Calculated properties

Formula	Case	Theory	Remark	Result
bare CoSi2(111), ending in a Si-Co-Si trilayer	surface Si atom (bonded to 3 Co and 2 Si, and to I and Hf of the adsorbate; level with the adsorbate-free surface's top heavy atom; one of 2 alike) beside intact adsorbed HfI4, coverage 0.91 per nm²	PBEsol ΔSCF on r2SCAN+rVV10 geometries	its lab check passed, but had no case like this; at best metastable, as a reacted form is lower	Si 2p3/2 core-level binding energy relative to E_F (calibrated against one experimental peak) 99.29 eV; Si 2p3/2 CLS relative to the substrate component -0.29 eV
bare NiSi(010), in the setting Pnma, whose b is the shortest axis	surface Si atom (bonded to 4 Ni, and to N of the adsorbate; level with the adsorbate-free surface's top heavy atom) beside intact adsorbed pyrrole, coverage 0.89 per nm²	RPBE ΔSCF on r2SCAN+rVV10 geometries	its lab check passed, but had no case like this; the thin slab distorts; the surface is metastable, as it has a lower form	Si 2p3/2 core-level binding energy relative to E_F (calibrated against one experimental peak) 99.90 eV; Si 2p3/2 CLS relative to the substrate component 0.22 eV
bare GaN(10-10) surface	Si atom (in Cl3Si; bonded to 3 Cl, and to N of the surface) of reacted SiCl4 (split into Cl3Si (on Ga and N) and Cl (on Ga)), areal coverage of 1.01 per square nanometer	r2SCAN ΔSCF on r2SCAN+rVV10 geometries	its lab check passed, but had no case like this; other products may be lower	E_B(Si 2p3/2) (adsorbate-free surface E_vac = 0, calibrated to one experimental line) 108.26 eV
clean (001) face of TiSi2 in the C54 structure	surface Si atom (bonded to Si and 4 Ti, and to C of the adsorbate; 0.1 Å above the adsorbate-free surface's top heavy atom) beside intact adsorbed RuCp2, areal coverage of 0.64 per square nanometer	PBEsol ΔSCF on r2SCAN+rVV10 geometries	its lab check passed, but had no case like this; the thin slab distorts; the surface is metastable, as it has a lower form; partly dissociated, with a bond stretched by over 18%; a bond of the surface opens	Si 2p3/2 core-level binding energy relative to E_F (calibrated against one experimental peak) 99.45 eV; Si 2p3/2 CLS relative to the substrate component 0.29 eV
bare (10-10) face of beta-Si3N4	surface Si atom (bonded to 3 N; 0.1 Å below the adsorbate-free surface's top heavy atom; one of 2 alike) beside reacted SiH4 (split into SiH3 (on N) and H (on Si)), areal coverage of 0.76 per square nanometer	PBEsol ΔSCF on r2SCAN+rVV10 geometries	its lab check passed, but had no case like this; other products may be lower	E_B(Si 2p3/2) (adsorbate-free surface E_vac = 0, calibrated to one experimental line) 108.27 eV; Si 2p3/2 CLS relative to the substrate component 1.00 eV
clean Pt(111)	Si atom (in Cl2Si; bonded to 2 Cl, and to 2 Pt of the surface) of reacted SiH2Cl2 (split into Cl2Si (on Pt) and 2 × H (on Pt)), areal coverage of 0.94 per square nanometer	RPBE ΔSCF on r2SCAN+rVV10 geometries	its lab check passed, but had no case like this; other products may be lower	Si 2p3/2 core-level binding energy relative to E_F (calibrated against one experimental peak) 100.76 eV
silicon (100) surface (2×1) whose dimers each carry one hydrogen atom and one OH group, with all the groups on the same side of the row	Si atom (in SiH2; bonded to 2 H, and to O and Si of the surface) of reacted SiH2 (turned into H3OSi (with OH from the slab, on Si)), areal coverage of 0.85 per square nanometer	r2SCAN ΔSCF on r2SCAN+rVV10 geometries	its lab check passed, but had no case like this; the surface is metastable, as it has a lower form; other products may be lower	E_B(Si 2p3/2) (adsorbate-free surface E_vac = 0, calibrated to one experimental line) 105.02 eV; Si 2p3/2 CLS relative to the substrate component 1.45 eV; Si 2p3/2 XPS shift due to initial-state effects, measured from the substrate's own peak 0.17 eV; final-state contribution to the Si 2p3/2 core-level shift relative to the substrate peak 1.28 eV
uncovered (100) face of Si0.5Ge0.5, reconstructed into asymmetric dimers with primitive (2×2) periodicity	surface Si atom (bonded to 2 Si and Ge, and to N of the adsorbate; 0.6 Å below the adsorbate-free surface's top heavy atom) beside intact adsorbed Hf(NMe2)4, areal coverage of 0.82 per square nanometer	PBEsol ΔSCF on r2SCAN+rVV10 geometries	its lab check passed, but had no case like this; one random arrangement of the alloy; a bond of the surface opens	E_B(Si 2p3/2) (adsorbate-free surface E_vac = 0, calibrated to one experimental line) 104.69 eV; Si 2p3/2 CLS relative to the substrate component 0.39 eV
α-cristobalite SiO2(101) at a surface fluorine coverage of 4.9 nm⁻²	surface Si atom (bonded to F and 3 O, and to N of the adsorbate; 1.3 Å below the adsorbate-free surface's top heavy atom) beside intact adsorbed N2H4, areal coverage of 0.61 per square nanometer	HSE06 ΔSCF on r2SCAN+rVV10 geometries	its lab check passed, but had no case like this	E_B(Si 2p3/2) (adsorbate-free surface E_vac = 0, calibrated to one experimental line) 109.98 eV; Si 2p3/2 CLS relative to the substrate component 0.13 eV